Relaxed structures from a DFT study of these cases, among others:
- the reaction O(surface) + H2S(g) → S(surface) + H2O(g) on initially bare monoclinic HfO2(-111), after replacing 0.8 O per nm² by S
- the reaction O(surface) + 1/2 S2(g) → S(surface) + 1/2 O2(g) on initially bare monoclinic HfO2(-111), after replacing 0.8 O per nm² by S
- the reaction O(surface) + H2S(g) → S(surface) + H2O(g) on initially bare monoclinic HfO2(-111), after replacing 1.5 O per nm² by S
- the reaction O(surface) + 1/2 S2(g) → S(surface) + 1/2 O2(g) on initially bare monoclinic HfO2(-111), after replacing 1.5 O per nm² by S
- the reaction O(surface) + H2S(g) → S(surface) + H2O(g) on initially bare monoclinic HfO2(-111), after replacing 3.1 O per nm² by S
- the reaction O(surface) + 1/2 S2(g) → S(surface) + 1/2 O2(g) on initially bare monoclinic HfO2(-111), after replacing 3.1 O per nm² by S
- the reaction O(surface) + H2S(g) → S(surface) + H2O(g) on initially bare monoclinic HfO2(-111), after replacing 5.3 O per nm² by S
- the reaction O(surface) + 1/2 S2(g) → S(surface) + 1/2 O2(g) on initially bare monoclinic HfO2(-111), after replacing 5.3 O per nm² by S

They can include metastable forms and reference structures, such as a clean host or a free molecule. Learned potentials proposed many of the starting structures, and made any amorphous part.

The surface at one coverage (Hf36O71S), relaxed in r2SCAN+rVV10 with the first 36 atoms held:
108
Lattice="11.8704 0 0 -4.9449 11.0328 0 0 0 28" pbc="T T F"
O 7.925 3.174 2
O 2.319 6.852 2
O -3.286 10.529 2
O 10.59 0.415 2.448
O 4.985 4.093 2.448
O -0.62 7.771 2.448
O 4.385 0.5 2.553
O -1.22 4.177 2.553
O 5.045 7.855 2.553
O 8.164 0.628 2.949
Hf 9.442 2.306 2.904
O 2.559 4.306 2.949
Hf 3.837 5.984 2.904
O -3.046 7.983 2.949
Hf -1.768 9.662 2.904
O 1.771 1.988 3.136
O 8.036 5.665 3.136
O 2.431 9.343 3.136
Hf 3.791 2.556 3.16
Hf -1.815 6.234 3.16
Hf 4.451 9.911 3.16
Hf 6.25 0.095 3.445
Hf 0.579 0.316 3.425
Hf 0.645 3.773 3.445
Hf 6.844 3.994 3.425
Hf 6.91 7.45 3.445
Hf 1.239 7.671 3.425
O 5.826 2.099 3.943
O 0.221 5.776 3.943
O 6.486 9.454 3.943
O -0.571 2.208 4.154
O 5.695 5.886 4.154
O 0.089 9.564 4.154
O 8.513 3.061 4.492
O 2.908 6.738 4.492
O -2.697 10.416 4.492
O 3.738 2.895 5.13
O -1.87 6.573 5.133
O 4.396 10.254 5.126
O 6.632 0.183 5.496
O 1.035 3.852 5.499
O 7.3 7.532 5.498
O 0.228 0.263 5.737
O 6.496 3.949 5.733
O 0.885 7.622 5.733
Hf 5.485 2.027 6.029
Hf -0.121 5.701 6.031
Hf 6.147 9.377 6.031
O 4.214 0.432 6.208
O -1.388 4.105 6.184
O 4.87 7.788 6.179
Hf -0.285 2.235 6.275
Hf 5.98 5.924 6.273
Hf 0.373 9.599 6.28
Hf 8.543 3.548 6.497
Hf 2.932 7.223 6.495
Hf -2.67 10.879 6.513
O 9.644 1.672 6.576
O 4.04 5.35 6.582
O -1.564 9.024 6.57
Hf 8.371 0.083 6.73
Hf 2.768 3.758 6.737
Hf -2.83 7.439 6.757
O 2.412 9.2 7.044
O 1.773 1.825 7.056
O 8.027 5.526 7.061
O 7.217 1.925 7.269
O 1.616 5.602 7.272
O -3.996 9.268 7.27
O 4.517 2.887 7.643
O -1.084 6.543 7.646
O 5.155 10.229 7.636
O -0.251 2.724 8.278
O 6.012 6.443 8.275
O 0.37 10.073 8.299
O 8.843 3.558 8.601
O 3.224 7.242 8.608
O -2.368 10.88 8.663
O 8.025 0.024 8.82
O 2.429 3.695 8.823
O -3.119 7.398 8.858
Hf 1.421 1.782 9.34
Hf 7.618 2.03 9.315
Hf 7.676 5.49 9.344
Hf 2.011 5.69 9.321
Hf 2.048 9.147 9.344
Hf -3.694 9.385 9.364
O 0.169 0.14 9.566
Hf 4.466 3.276 9.604
O 6.49 3.834 9.573
Hf -1.113 6.791 9.643
Hf 5.078 10.592 9.604
O 0.882 7.457 9.657
O 0.107 5.112 9.836
O 6.302 8.851 9.828
O 5.718 1.55 9.885
Hf -1.193 3.429 9.877
Hf 5.056 7.16 9.866
Hf -0.48 10.94 9.896
O 9.465 1.609 10.231
O 3.871 5.294 10.224
O 3.283 1.738 10.303
O -2.338 5.294 10.324
O 3.902 9.043 10.316
O 0.34 2.576 10.773
O 6.59 6.302 10.762
O 1.064 10.05 10.757
S -1.836 8.966 11.021

The surface at one coverage (Hf36O70S2), relaxed in r2SCAN+rVV10 with the first 36 atoms held:
108
Lattice="11.8704 0 0 -4.9449 11.0328 0 0 0 28" pbc="T T F"
O 7.925 3.174 2
O 2.319 6.852 2
O -3.286 10.529 2
O 10.59 0.415 2.448
O 4.985 4.093 2.448
O -0.62 7.771 2.448
O 4.385 0.5 2.553
O -1.22 4.177 2.553
O 5.045 7.855 2.553
O 8.164 0.628 2.949
Hf 9.442 2.306 2.904
O 2.559 4.306 2.949
Hf 3.837 5.984 2.904
O -3.046 7.983 2.949
Hf -1.768 9.662 2.904
O 1.771 1.988 3.136
O 8.036 5.665 3.136
O 2.431 9.343 3.136
Hf 3.791 2.556 3.16
Hf -1.815 6.234 3.16
Hf 4.451 9.911 3.16
Hf 6.25 0.095 3.445
Hf 0.579 0.316 3.425
Hf 0.645 3.773 3.445
Hf 6.844 3.994 3.425
Hf 6.91 7.45 3.445
Hf 1.239 7.671 3.425
O 5.826 2.099 3.943
O 0.221 5.776 3.943
O 6.486 9.454 3.943
O -0.571 2.208 4.154
O 5.695 5.886 4.154
O 0.089 9.564 4.154
O 8.513 3.061 4.492
O 2.908 6.738 4.492
O -2.697 10.416 4.492
O 3.734 2.898 5.128
O -1.868 6.577 5.125
O 4.395 10.25 5.132
O 6.643 0.169 5.5
O 1.03 3.855 5.496
O 7.295 7.531 5.498
O 0.23 0.274 5.731
O 6.493 3.943 5.736
O 0.893 7.625 5.737
Hf 5.485 2.021 6.03
Hf -0.119 5.702 6.028
Hf 6.142 9.382 6.028
O 4.212 0.429 6.17
O -1.395 4.112 6.194
O 4.876 7.784 6.2
Hf -0.286 2.249 6.277
Hf 5.981 5.915 6.279
Hf 0.377 9.596 6.274
Hf 8.538 3.528 6.507
Hf 2.939 7.207 6.51
Hf -2.67 10.908 6.491
O 9.647 1.669 6.569
O 4.043 5.347 6.565
O -1.564 9.028 6.581
Hf 2.774 3.765 6.744
Hf -2.838 7.44 6.725
Hf 8.38 0.087 6.751
O 1.752 1.854 7.063
O 8.03 5.507 7.058
O 2.436 9.188 7.078
O 7.214 1.918 7.265
O 1.606 5.595 7.263
O -3.993 9.286 7.264
O 4.501 2.857 7.638
O -1.107 6.555 7.635
O 5.185 10.23 7.643
O -0.285 2.753 8.292
O 5.988 6.396 8.292
O 0.418 10.125 8.271
O 3.259 7.18 8.645
O -2.365 10.907 8.589
O 8.848 3.513 8.651
O 8.093 0.059 8.849
O 2.479 3.739 8.845
O -3.184 7.392 8.811
Hf 1.387 1.818 9.343
Hf 7.665 5.465 9.337
Hf 2.078 9.164 9.339
Hf -3.585 9.389 9.309
Hf 7.528 2.034 9.36
Hf 1.928 5.727 9.354
O 0.845 7.532 9.511
O 0.23 0.141 9.615
Hf 4.444 3.134 9.633
O 6.437 3.806 9.594
Hf -1.181 6.963 9.593
Hf 5.153 10.529 9.631
O 5.66 1.455 9.833
Hf -1.165 3.591 9.889
O 0.058 5.249 9.883
Hf 5.121 7.219 9.895
O 6.389 8.861 9.877
Hf -0.552 10.799 9.869
O -1.743 8.977 10.231
O 3.239 1.623 10.315
O -2.35 5.416 10.292
O 3.94 9.031 10.298
O 0.396 2.717 10.745
O 6.673 6.343 10.755
O 0.991 9.952 10.762
S 9.372 1.627 11.031
S 3.755 5.287 11.034

The surface at one coverage (Hf36O68S4), relaxed in r2SCAN+rVV10 with the first 36 atoms held:
108
Lattice="11.8704 0 0 -4.9449 11.0328 0 0 0 28" pbc="T T F"
O 7.925 3.174 2
O 2.319 6.852 2
O -3.286 10.529 2
O 10.59 0.415 2.448
O 4.985 4.093 2.448
O -0.62 7.771 2.448
O 4.385 0.5 2.553
O -1.22 4.177 2.553
O 5.045 7.855 2.553
O 8.164 0.628 2.949
Hf 9.442 2.306 2.904
O 2.559 4.306 2.949
Hf 3.837 5.984 2.904
O -3.046 7.983 2.949
Hf -1.768 9.662 2.904
O 1.771 1.988 3.136
O 8.036 5.665 3.136
O 2.431 9.343 3.136
Hf 3.791 2.556 3.16
Hf -1.815 6.234 3.16
Hf 4.451 9.911 3.16
Hf 6.25 0.095 3.445
Hf 0.579 0.316 3.425
Hf 0.645 3.773 3.445
Hf 6.844 3.994 3.425
Hf 6.91 7.45 3.445
Hf 1.239 7.671 3.425
O 5.826 2.099 3.943
O 0.221 5.776 3.943
O 6.486 9.454 3.943
O -0.571 2.208 4.154
O 5.695 5.886 4.154
O 0.089 9.564 4.154
O 8.513 3.061 4.492
O 2.908 6.738 4.492
O -2.697 10.416 4.492
O 3.732 2.889 5.125
O -1.879 6.558 5.125
O 4.393 10.251 5.126
O 6.634 0.162 5.498
O 1.028 3.842 5.501
O 7.293 7.525 5.494
O 0.232 0.277 5.738
O 6.498 3.949 5.731
O 0.891 7.626 5.729
Hf 5.484 2.021 6.026
Hf -0.119 5.704 6.029
Hf 6.14 9.379 6.027
O 4.213 0.429 6.205
O -1.381 4.103 6.244
O 4.872 7.785 6.195
Hf -0.282 2.245 6.304
Hf 5.983 5.919 6.274
Hf 0.374 9.593 6.276
Hf 8.536 3.529 6.503
Hf 2.934 7.206 6.504
O -1.574 9.034 6.544
Hf -2.673 10.883 6.495
O 9.651 1.67 6.572
O 4.046 5.347 6.552
Hf 8.377 0.086 6.738
Hf 2.78 3.773 6.734
Hf -2.837 7.45 6.731
O 1.765 1.838 7.083
O 8.031 5.514 7.074
O 2.424 9.184 7.08
O 7.217 1.919 7.246
O 1.61 5.599 7.252
O -4.003 9.278 7.257
O 4.519 2.877 7.625
O -1.095 6.599 7.607
O 5.164 10.223 7.632
O 5.983 6.418 8.287
O 0.363 10.051 8.296
O -0.268 2.679 8.374
O 8.851 3.494 8.636
O 3.244 7.144 8.637
O -2.367 10.863 8.638
O 8.071 0.058 8.823
O 2.494 3.736 8.82
O -3.135 7.427 8.826
Hf 1.446 1.751 9.316
Hf 7.538 2.034 9.347
Hf 7.642 5.492 9.34
Hf 2.047 9.145 9.346
Hf 1.93 5.698 9.361
Hf -3.684 9.396 9.352
O 0.179 0.152 9.557
Hf 4.457 3.183 9.615
O 6.453 3.833 9.575
Hf -1.164 6.87 9.595
O 0.852 7.49 9.633
Hf 5.097 10.54 9.62
O 0.014 5.179 9.665
O 5.68 1.507 9.842
Hf -1.234 3.577 9.886
Hf 5.082 7.218 9.889
O 6.324 8.872 9.869
Hf -0.502 10.887 9.896
O 3.29 1.654 10.267
O -2.364 5.369 10.293
O 3.905 9.021 10.283
O 6.657 6.37 10.747
O 1.069 10.044 10.751
S 9.313 1.596 11.035
S 3.758 5.289 11.043
S -1.865 8.977 11.037
S 0.558 2.763 11.357

The surface at one coverage (Hf36O65S7), relaxed in r2SCAN+rVV10 with the first 36 atoms held:
108
Lattice="11.8704 0 0 -4.9449 11.0328 0 0 0 28" pbc="T T F"
O 7.925 3.174 2
O 2.319 6.852 2
O -3.286 10.529 2
O 10.59 0.415 2.448
O 4.985 4.093 2.448
O -0.62 7.771 2.448
O 4.385 0.5 2.553
O -1.22 4.177 2.553
O 5.045 7.855 2.553
O 8.164 0.628 2.949
Hf 9.442 2.306 2.904
O 2.559 4.306 2.949
Hf 3.837 5.984 2.904
O -3.046 7.983 2.949
Hf -1.768 9.662 2.904
O 1.771 1.988 3.136
O 8.036 5.665 3.136
O 2.431 9.343 3.136
Hf 3.791 2.556 3.16
Hf -1.815 6.234 3.16
Hf 4.451 9.911 3.16
Hf 6.25 0.095 3.445
Hf 0.579 0.316 3.425
Hf 0.645 3.773 3.445
Hf 6.844 3.994 3.425
Hf 6.91 7.45 3.445
Hf 1.239 7.671 3.425
O 5.826 2.099 3.943
O 0.221 5.776 3.943
O 6.486 9.454 3.943
O -0.571 2.208 4.154
O 5.695 5.886 4.154
O 0.089 9.564 4.154
O 8.513 3.061 4.492
O 2.908 6.738 4.492
O -2.697 10.416 4.492
O 3.706 2.848 5.125
O -1.889 6.529 5.124
O 4.385 10.207 5.122
O 6.62 0.145 5.497
O 1.013 3.83 5.496
O 7.285 7.518 5.504
O 0.237 0.277 5.719
O 6.5 3.954 5.72
O 0.894 7.622 5.725
Hf 5.475 2.025 6.037
Hf -0.121 5.697 6.03
Hf 6.151 9.383 6.031
O 4.237 0.422 6.311
Hf -0.285 2.234 6.296
O -1.375 4.102 6.323
Hf 5.983 5.911 6.299
O 4.898 7.778 6.304
Hf 0.38 9.582 6.301
O 9.636 1.681 6.512
Hf 8.525 3.516 6.493
O 4.033 5.356 6.508
Hf 2.933 7.182 6.485
O -1.579 9.05 6.521
Hf -2.673 10.889 6.502
Hf 8.381 0.096 6.711
Hf 2.776 3.763 6.737
Hf -2.829 7.461 6.724
O 1.739 1.833 7.1
O 8.024 5.504 7.091
O 2.439 9.167 7.072
O 7.223 1.913 7.216
O 1.625 5.578 7.239
O -3.974 9.303 7.248
O 4.532 2.993 7.576
O -1.066 6.665 7.57
O 5.202 10.324 7.583
O -0.346 2.514 8.4
O 5.937 6.202 8.395
O 0.35 9.813 8.388
O 8.727 3.457 8.65
O 3.179 7.142 8.64
O -2.401 10.911 8.696
O 8.063 0 8.771
O 2.478 3.658 8.832
O -3.139 7.386 8.789
Hf 7.668 5.375 9.329
Hf 2.099 9.011 9.286
O 5.503 1.415 9.358
Hf 1.348 1.719 9.362
Hf 7.447 1.936 9.352
Hf 1.885 5.64 9.371
Hf -3.689 9.355 9.37
O -0.037 5.104 9.45
O 6.273 8.804 9.531
Hf 4.466 3.206 9.604
Hf -1.169 6.836 9.566
Hf 5.09 10.52 9.578
O 0.175 0.089 9.732
O 0.857 7.414 9.742
O 6.441 3.739 9.762
Hf -1.299 3.536 9.859
Hf 5.029 7.206 9.886
Hf -0.518 10.8 9.947
O -2.349 5.328 10.257
O 3.943 8.986 10.255
S 9.266 1.544 11.004
S 3.701 5.287 11.031
S -1.888 8.869 11.03
S 3.242 1.664 11.129
S 1.324 10.164 11.336
S 0.412 2.855 11.382
S 6.833 6.47 11.35

The surface at one coverage (Hf36O63S9), relaxed in r2SCAN+rVV10 with the first 36 atoms held:
108
Lattice="11.8704 0 0 -4.9449 11.0328 0 0 0 28" pbc="T T F"
O 7.925 3.174 2
O 2.319 6.852 2
O -3.286 10.529 2
O 10.59 0.415 2.448
O 4.985 4.093 2.448
O -0.62 7.771 2.448
O 4.385 0.5 2.553
O -1.22 4.177 2.553
O 5.045 7.855 2.553
O 8.164 0.628 2.949
Hf 9.442 2.306 2.904
O 2.559 4.306 2.949
Hf 3.837 5.984 2.904
O -3.046 7.983 2.949
Hf -1.768 9.662 2.904
O 1.771 1.988 3.136
O 8.036 5.665 3.136
O 2.431 9.343 3.136
Hf 3.791 2.556 3.16
Hf -1.815 6.234 3.16
Hf 4.451 9.911 3.16
Hf 6.25 0.095 3.445
Hf 0.579 0.316 3.425
Hf 0.645 3.773 3.445
Hf 6.844 3.994 3.425
Hf 6.91 7.45 3.445
Hf 1.239 7.671 3.425
O 5.826 2.099 3.943
O 0.221 5.776 3.943
O 6.486 9.454 3.943
O -0.571 2.208 4.154
O 5.695 5.886 4.154
O 0.089 9.564 4.154
O 8.513 3.061 4.492
O 2.908 6.738 4.492
O -2.697 10.416 4.492
O 3.701 2.836 5.146
O -1.914 6.536 5.117
O 4.423 10.258 5.124
O 6.608 0.212 5.474
O 1.003 3.75 5.488
O 7.279 7.516 5.509
O 0.264 0.277 5.732
O 6.501 3.939 5.747
O 0.824 7.608 5.673
Hf 5.472 2.032 6.037
Hf -0.123 5.681 6.046
Hf 6.127 9.368 6.04
Hf 0.428 9.564 6.203
Hf -0.3 2.213 6.279
O -1.393 4.082 6.308
Hf 5.967 5.927 6.327
O 4.883 7.77 6.324
O 4.28 0.384 6.432
O 9.628 1.663 6.532
Hf 8.531 3.483 6.483
O 4.052 5.358 6.522
Hf 2.859 7.191 6.463
O -1.568 9.036 6.505
Hf -2.648 10.845 6.495
Hf -2.818 7.449 6.725
Hf 8.371 0.015 6.781
Hf 2.755 3.836 6.762
O 2.433 9.215 6.774
O 1.638 5.578 7.021
O 1.785 1.813 7.15
O 8.02 5.498 7.115
O -3.979 9.293 7.247
O 7.213 1.877 7.284
O 4.526 2.965 7.619
O -1.117 6.619 7.599
O 5.21 10.275 7.637
O -0.289 2.562 8.39
O 5.921 6.177 8.451
O 8.812 3.459 8.65
O -2.437 10.863 8.727
O -3.129 7.423 8.838
O 2.488 3.718 8.901
S 0.296 9.121 8.864
O 3.205 11.029 8.896
S 2.916 7.15 9.095
Hf 1.44 1.687 9.237
O 0.014 5.213 9.347
Hf 7.681 5.342 9.289
Hf 7.509 1.906 9.366
Hf -3.776 9.353 9.367
O 5.57 1.298 9.607
Hf 4.505 3.089 9.607
Hf -1.189 6.905 9.615
O 6.189 8.759 9.619
O 0.134 0.147 9.716
O 6.489 3.688 9.695
Hf 5.084 10.538 9.663
Hf -1.269 3.621 9.781
Hf 5.273 7.01 10.211
Hf 1.773 5.071 10.308
O -2.324 5.358 10.257
Hf -0.78 10.914 10.257
O 3.196 1.667 10.383
Hf 1.874 8.746 10.823
O 6.916 6.269 10.852
S 9.4 1.679 11.024
S -2.225 8.995 11.234
S 0.649 3.07 11.357
S 4.074 4.904 11.364
S 4.179 9.044 11.612
S 0.616 6.898 11.72
S 0.842 10.523 12.042

The surface at one coverage (Hf36O58S14), relaxed in r2SCAN+rVV10 with the first 36 atoms held:
108
Lattice="11.8704 0 0 -4.9449 11.0328 0 0 0 28" pbc="T T F"
O 7.925 3.174 2
O 2.319 6.852 2
O -3.286 10.529 2
O 10.59 0.415 2.448
O 4.985 4.093 2.448
O -0.62 7.771 2.448
O 4.385 0.5 2.553
O -1.22 4.177 2.553
O 5.045 7.855 2.553
O 8.164 0.628 2.949
Hf 9.442 2.306 2.904
O 2.559 4.306 2.949
Hf 3.837 5.984 2.904
O -3.046 7.983 2.949
Hf -1.768 9.662 2.904
O 1.771 1.988 3.136
O 8.036 5.665 3.136
O 2.431 9.343 3.136
Hf 3.791 2.556 3.16
Hf -1.815 6.234 3.16
Hf 4.451 9.911 3.16
Hf 6.25 0.095 3.445
Hf 0.579 0.316 3.425
Hf 0.645 3.773 3.445
Hf 6.844 3.994 3.425
Hf 6.91 7.45 3.445
Hf 1.239 7.671 3.425
O 5.826 2.099 3.943
O 0.221 5.776 3.943
O 6.486 9.454 3.943
O -0.571 2.208 4.154
O 5.695 5.886 4.154
O 0.089 9.564 4.154
O 8.513 3.061 4.492
O 2.908 6.738 4.492
O -2.697 10.416 4.492
O 3.674 2.821 5.124
O -1.832 6.557 5.132
O 4.35 10.179 5.137
O 6.581 0.097 5.485
O 1.025 3.841 5.503
O 7.261 7.563 5.475
O 0.237 0.244 5.713
O 6.421 3.914 5.665
O 0.923 7.596 5.785
Hf 5.493 1.992 6.049
Hf -0.123 5.692 6.092
Hf 6.099 9.372 6.059
Hf -0.304 2.214 6.213
Hf 6.027 5.876 6.19
O 9.63 1.656 6.334
Hf 0.36 9.567 6.29
O 4.208 0.393 6.401
O -1.347 4.061 6.413
O 4.922 7.717 6.384
Hf 8.468 3.498 6.46
O 4.006 5.354 6.503
O -1.596 9.021 6.526
Hf -2.699 10.817 6.488
Hf 2.936 7.151 6.569
Hf 8.367 0.152 6.75
Hf 2.791 3.76 6.73
O 8.051 5.52 6.718
Hf -2.858 7.368 6.756
O 7.259 1.905 7.047
O 2.417 9.227 7.097
O 1.694 1.815 7.156
O -4 9.239 7.282
O 1.596 5.548 7.434
O 4.506 2.951 7.574
O -1.078 6.656 7.64
O 5.136 10.316 7.613
O 0.379 9.803 8.436
S -0.787 1.838 8.722
O 3.314 7.468 8.684
O -2.522 10.809 8.701
O 2.493 3.526 8.828
S 5.928 5.352 8.781
O -3.213 7.225 8.878
O 8.106 0.041 8.975
S 8.499 3.521 9.146
Hf 2.189 9.129 9.233
O 5.643 1.484 9.286
O 6.116 8.726 9.336
Hf 1.6 1.609 9.36
O -0.468 4.868 9.438
Hf -3.737 9.142 9.41
Hf 4.499 3.201 9.599
Hf 1.531 5.127 9.667
Hf -1.38 6.7 9.659
Hf 5.228 10.581 9.661
Hf -0.587 10.904 9.813
Hf 4.849 7.242 10.089
O 3.39 1.62 10.332
Hf 7.323 1.418 10.379
S 0.887 7.348 10.496
Hf -1.298 3.394 10.67
Hf 7.397 5.084 10.809
S -1.791 8.902 10.94
S -4.496 10.916 10.962
S 3.574 5.233 11.096
S 3.84 9.139 11.23
S 1.003 3.224 11.402
S 1.161 10.581 11.483
S 9.466 1.371 11.669
S 6.155 3.243 11.737
S -2.223 5.415 11.808
S 6.63 7.059 11.837
